Simulation summary

Within harmonic transition-state theory on RPBE//rev-vdW-DF2, the dissociation of adsorbed RhCl(PF3)2 into adsorbed Rh(PF3)2 and Cl on C2H5-precovered Rh(111) (5.1 C2H5 per nm²) (lateral cell area: 1.57 nm²) (remark: the barrier may be too high, as the path starts above the reactants' lowest state; no saddle was found on the path; may be too fast, as any rise to the separated fragments isn't counted; the reactant is unbound in this method, so this means little) is found to have a log10(k<sub>f</sub>/s⁻¹) at 200 °C of 9.8, a log10(k<sub>f</sub>/s⁻¹) at 300 °C of 10.5 and a log10(k<sub>f</sub>/s⁻¹) at 400 °C of 11.0.
Within harmonic transition-state theory on RPBE//rev-vdW-DF2, the reaction CCCH2O* → CCCHO* + H* on Ir(100) is found to have a log10(k<sub>f</sub>/s⁻¹) at 200 °C of 4.7, a log10(k<sub>f</sub>/s⁻¹) at 300 °C of 6.1, a log10(k<sub>f</sub>/s⁻¹) at 400 °C of 7.1 and a log10 of the reverse rate constant in s⁻¹ at 300 °C, per site at unit coverages of 2.6.
the step CH<sub>3</sub>OH* → CH<sub>3</sub>O* + H* on p-cymene-precovered Ru(10-15) (0.6 p-cymene/nm²) (1.69 nm² cell, cymene: p-cymene) was studied in harmonic transition-state theory on optB88-vdW//rev-vdW-DF2 (remark: the same calculation in rev-vdW-DF2 missed its lab check on clean surfaces' barriers; the search may have missed a lower arrangement of the layer), where its log10(k<sub>f</sub>/s⁻¹) at 200 °C equals 9.7, its log10(k<sub>f</sub>/s⁻¹) at 300 °C equals 10.4, its log10(k<sub>f</sub>/s⁻¹) at 400 °C equals 10.8 and its log10 of the reverse rate constant in s⁻¹ at 300 °C, per site at unit coverages equals 0.7.